First-principles data

* S solute at the (10-13)[1-210] STGB in hcp Ru, substitutional at Ru site, 2.25 solute atoms/nm²: r²SCAN (remark: the solute changed the boundary's structure) nearest-neighbour S–Ru spacing (minimum) 2.26 Å, QTAIM (Bader) atomic charge of the S solute -0.52 e, expansion normal to the boundary relative to the clean boundary -0.05 Å